Calculated properties

Crystal; Symmetry; System; Functional; Remark; Result
ZrSiO4; I41/amd; N on O's site next to a vacancy of O, charge -1, atom: Zr with 1 N at 2.12 Å and 6 O at 2.16 to 2.31 Å, 2.1 Å from the defect; r²SCAN ΔSCF; such values missed their lab check, which had only other elements; "Zr 3d core-electron binding energy shift (ΔCEBE) relative to the pristine lattice -1.15 eV; initial-state contribution to the Zr 3d core-level shift relative to the perfect crystal -0.74 eV; screening contribution to the Zr 3d binding-energy shift with respect to the pristine crystal -0.41 eV"
Ir (iridium); Fm-3m; iodine atoms randomly occupying iridium lattice sites, concentration of 5.8 per 100 host sites; r²SCAN on PBEsol geometries; -; "approximate Ir share of the projected DOS at the Fermi level 98 %; approximate I share of the projected DOS at the Fermi level 2 %"
amorphous Ga-Zn oxide (Ga:Zn = 1:2); -; "metal with a share of the trapped electrons at an O vacancy holding one H (charge -1; with two electrons trapped on metals)"; LAK ΔSCF on r²SCAN geometries; "not checked against measurements; a learned potential made the glass; some sites may ionize in a larger cell; some sites include a lasting rearrangement of the glass; most sites are probably less stable than at charge +1"; "site-to-site variation (1σ) in the Ga 2p core-level shift across the 18 sites where the atom in question is Ga 0.34 eV; site-to-site variation (1σ) in the Zn 2p core-level shift across the 25 sites where the atom in question is Zn 0.34 eV"
Si–N bond cleavage in the silicon nitride cluster model Si(NH2)(OH)2-NH2 by two HF molecules in aqueous solution; -; explicit solvation by 3 extra waters, 1 molar etchant in preassociated form, associative channel; r²SCAN-D4/SMD//B3LYP-D4; this method missed its lab check; "Gibbs free energy change for forming the third intermediate (adduct) from the isolated reactants at 25 °C -118.8 kJ mol⁻¹; free energy of the Si–N bond-breaking transition state TS4 relative to the isolated reactants at 25 °C -77.1 kJ mol⁻¹; ΔG of the product complex vs. separated reactants (25 °C) -131.4 kJ mol⁻¹"
Co(0001) (clean surface); -; "Co atom (in C5H5Co; bonded to 5 C, and to 3 Co of the surface) of the adsorbed product of the step Co(C5H5)(CO)* → Co(C5H5)* + CO* (earlier: CoCp(CO)2 dissociates at its bond to CO), 1.19 nm⁻² coverage"; RPBE ΔSCF on r²SCAN+rVV10 geometries; "its lab check passed, but had no case like this; the product may have lower forms; about the mean of a spin-split line; less sure for a transition metal in a compound"; XPS chemical shift of Co 2p3/2 from the substrate component -0.04 eV
amorphous In-Ga oxide (In:Ga = 3:1); -; "In atom (bonded to 6 O; 2.61 Å from the defect) at interstitial H (charge -1; as a hydroxyl; nearest metals In at 2.6 Å, In at 2.6 Å, In at 2.9 Å, In at 3.2 Å and In at 3.5 Å)"; r²SCAN; "such values missed their lab check, which had only other elements; a learned potential made the glass; metals trap two of the electrons, and in HSE06 such forms are almost never as stable as charge +1"; "¹¹⁵In quadrupolar coupling constant C_Q 256 MHz; quadrupole asymmetry parameter η 0.59"
oxygen-doped wurtzite AlN (6.25% of the anion sites) with 2.08% compensating cation vacancies; -; (0001) film at -1% biaxial strain, Al47N45O3 cell, lowest unconstrained path found for polarization reversal in 48 formula units; r²SCAN+rVV10; not checked against measurements; polarisation switching barrier 88.1 meV per formula unit
fully passivated Ge(100)-2×1 with one SH on each dimer atom along one side of the row and one H on each along the other; -; "band of the antisymmetric Hf-N stretch of N bonded to two C and Hf (mixed with the rock of CH3 bonded to N; symmetric N-C stretch of CH3 bonded to N; one mode per cell) at the reacting site after the step S-H* + Hf(NMe2)4 → S-Hf(NMe2)3* + HNMe2, slab model with a cell area of 1.3 nm²"; r²SCAN+rVV10; "not checked against measurements; the product may have lower forms"; IIR per cell (E ⊥ surface) 2.9 km/mol
substitutional P on the Zr site in amorphous Ni50Zr50; -; averaged over the different sites; r²SCAN; "not checked against measurements; a learned potential made the glass; only 2 sites gave a value"; substitutional defect formation energy (bulk P and bulk Zr reservoirs) -1.31 eV
c-indium sesquioxide; -; oxygen–indium divacancy (Va(O)–Va(In)), 6-fold O-coordinated In site, mean distance 2.19 Å, total magnetic moment 1 μB for q = +2 and 0 μB for q = +1; HISS + one-dimensional multiphonon theory with HSE06 coupling; "one charge is never the lowest (negative U); the host also self-traps holes; the repulsion is overstated; such values missed their lab check badly, and real capture can be far faster"; hole capture cross section by direct multiphonon emission at 300 K for the defect in charge state +1 1.9e-21 cm²
one excess Ag atom in methyl-terminated silicate glass (SiCOH) having 2 methyl groups per 3 Si atoms; -; q = 0, average of the lowest-energy sites of the cells; r²SCAN; "this method missed its lab check; the glass is a bond-switching model"; first-neighbour distance of the Ag atom 2.80 Å
α-Al2O3; R-3c; Zn on Al's site next to interstitial H, net spin 0 μB at charge 0 and 1 μB at charge -1, in a metastable form at charge -1; HSE06; "one charge is never the lowest (negative U); one vibration describes it poorly; such values missed their lab check"; "HR factor, q = 0, starting at the q = -1 geometry 40; effective vibrational energy ħΩ of the charge 0 state along the 0/-1 configuration coordinate 115 meV; effective vibrational energy ħΩ of the charge -1 state along the 0/-1 configuration coordinate 59 meV; full width at half maximum of the emission band at 0 K for hole capture at charge -1 0.66 eV"